PdPtTi₂ (Cmmm), neutral interstitial oxygen atom, 32-atom simulation cell, with respect to the elemental phases
functional: HSE06
remark: doubtful: it includes the strain energy of another functional's geometry
formation energy: -3.37 eV

V₂Zr₃HfN₆ (P1̄), neutral vacant zirconium site (site 2 of 2), 24-atom simulation cell, with respect to the elemental phases
functional: HSE06
remark: doubtful: it includes the strain energy of another functional's geometry
formation energy: -0.55 eV

MoTiW₂Si₄ (Pmm2), neutral vacant titanium site (next to 6 Si, 2 Ti and 4 W), 32-atom simulation cell, with respect to the elemental phases
functional: PET-OMAD-S (machine-learned potential)
formation energy: 2.25 eV

CsCuSe4 (P212121), neutral Se vacancy (next to 1 Cu and 1 Se), 48-atom cell, from the pure elements
functional: WC
remark: doubtful: it includes the strain energy of another functional's geometry
formation energy: 1.04 eV

GaLaSe₂ (C2), neutral vacant lanthanum site, 32-atom simulation cell, with respect to the elemental phases
functional: r2SCAN+D3(BJ)
remark: doubtful: it includes the strain energy of another functional's geometry
formation energy: 6.33 eV

SiGe (R3), neutral germanium antisite on the silicon site (next to 2 Ge and 2 Si), 32-atom supercell, Ge-rich conditions
functional: PBEsol
formation energy: 0.26 eV

IrMoSi (Pnma), neutral vacant silicon site, 24-atom simulation cell, with respect to the elemental phases
functional: PBEsol
formation energy: 3.35 eV

YPtPdIn (P63mc), neutral Pd interstitial, 32-atom cell, from the pure elements
functional: PBEsol
formation energy: -0.22 eV

IrNaS₂ (R3̄m), neutral vacant sodium site, 28-atom simulation cell, with respect to the elemental phases
functional: PET-OMat-S (machine-learned potential)
formation energy: 1.40 eV

AlTlLi₂Se₄ (I4̄), neutral vacant selenium site, 32-atom simulation cell, with respect to the elemental phases
functional: PBEsol
formation energy: 1.87 eV

Ca4Pt3Ag (R-3m), neutral Ca-on-Ag antisite, 32-atom cell, from the pure elements
functional: PBEsol
formation energy: 0.71 eV

GaIn₇Sb₈ (Pmm2), neutral vacant indium site (site 1 of 5), 32-atom simulation cell, with respect to the elemental phases
functional: HSE06
remark: doubtful: it includes the strain energy of another functional's geometry
formation energy: 3.24 eV

VNiGa (P63/mmc), neutral Ga-on-Ni antisite, 36-atom cell, from the pure elements
functional: HSE06
remark: doubtful: it includes the strain energy of another functional's geometry
formation energy: 0.53 eV

SnMgSi₂O₆ (C2/c), neutral magnesium antisite on the tin site, 60-atom simulation cell, with respect to the elemental phases
functional: PBEsol
formation energy: -2.60 eV

Sn₃GeSi₁₂ (Cm), neutral tin antisite on the silicon site (site 11 of 12), 32-atom simulation cell, with respect to the elemental phases
functional: HSE06
remark: doubtful: it includes the strain energy of another functional's geometry
formation energy: 0.08 eV

silver bismuth telluride (AgBiTe₂) (R3̄m), neutral vacant silver site, 28-atom simulation cell, with respect to the elemental phases
functional: PET-OMAD-S (machine-learned potential)
formation energy: 0.00 eV

BiSb₂Te₄ (R3̄m), neutral antimony antisite on the tellurium site (3-fold site), 28-atom simulation cell, with respect to the elemental phases
functional: rev-vdW-DF2
remark: doubtful: it includes the strain energy of another functional's geometry
formation energy: -0.07 eV

VKCl₆ (F4̄3m), neutral vacant vanadium site, 32-atom simulation cell, with respect to the elemental phases
functional: PBEsol
formation energy: 5.89 eV

MoTi₂C₂Si (P3m1), neutral vacant silicon site (12-fold site), 48-atom simulation cell, with respect to the elemental phases
functional: r2SCAN
formation energy: 1.85 eV

CuPd₃O₆ (Cmmm), neutral copper antisite on the palladium site (4-fold site), 30-atom simulation cell, with respect to the elemental phases
functional: r2SCAN
formation energy: -0.12 eV

ThIrSi3 (I4mm), neutral H interstitial, 25-atom cell, from the pure elements
functional: SevenNet-l3i5 (machine-learned potential)
formation energy: 0.36 eV

AlIn₃N₄ (Pm), neutral vacant indium site (site 6 of 6), 32-atom simulation cell, with respect to the elemental phases
functional: r2SCAN+D3(BJ)
formation energy: 6.38 eV

Y₃Te₂S₂ (P1̄), neutral vacant yttrium site (next to 3 S and 3 Te), 35-atom simulation cell, with respect to the elemental phases
functional: HSE06
remark: doubtful: it includes the strain energy of another functional's geometry
formation energy: 2.83 eV

Ga₄In₂N₅As (P3), neutral vacant gallium site (4-fold site), 36-atom simulation cell, with respect to the elemental phases
functional: HSE06
remark: doubtful: it includes the strain energy of another functional's geometry
formation energy: 7.71 eV

PtTeSe₄, neutral vacant selenium site (next to 1 Pt and 2 Te) in a sheet, 36-atom simulation cell, with respect to the elemental phases
functional: SevenNet-0 (machine-learned potential)
formation energy: -0.08 eV

InSc₄N₃ (P6₃/mmc), neutral interstitial scandium, 48-atom simulation cell, with respect to the elemental phases
functional: MS1
remark: doubtful: it includes the strain energy of another functional's geometry
formation energy: 3.23 eV

In₃Se₂ (R3̄m), neutral interstitial argon atom, 35-atom supercell, In-rich conditions
functional: r2SCAN+D3(BJ)-ATM
remark: doubtful: it includes the strain energy of another functional's geometry
formation energy: 1.71 eV

Zn₄Cu₃Au (P4/mmm), neutral vacant gold site, 32-atom simulation cell, with respect to the elemental phases
functional: PBEsol
formation energy: 1.18 eV

Mo₃Hf₂Si (P6₃/mmc), neutral silicon antisite on the hafnium site, 36-atom simulation cell, with respect to the elemental phases
functional: PBEsol
formation energy: 1.46 eV

Sc₈P₃S₄ (C2/m), neutral vacant phosphorus site (site 2 of 2), 30-atom simulation cell, with respect to the elemental phases
functional: LDA
remark: doubtful: it includes the strain energy of another functional's geometry
formation energy: 3.78 eV

AlIn₂P₃ (P2₁), neutral vacant phosphorus site (next to 3 Al and 1 In), 24-atom simulation cell, with respect to the elemental phases
functional: PBEsol
formation energy: 3.43 eV

Ni₃Pt₄Mo (C2/m), neutral platinum antisite on the nickel site (next to 4 Ni and 8 Pt), 32-atom simulation cell, with respect to the elemental phases
functional: vdW-DF2
remark: doubtful: it includes the strain energy of another functional's geometry
formation energy: 1.14 eV